Simulation summary

Sb2AsS2 (C2/m), (110) face, thickness t = 14.7 Å | r²SCAN | IP: 5.22 eV
W2MoS4Se2 (Cm), nanosheet, 2-layer-thick film | r2SCAN+rVV10 (remark: doubtful) | IP: 5.78 eV
MgC2 (I4/mmm), (001) surface, 14.1 Å film | HSE06@PBE | IP: 7.62 eV
CaAlAs (calcium aluminum arsenide) (P3m1), (11-20) face, thickness t = 5.9 Å | DFT-LDA | IP: 3.82 eV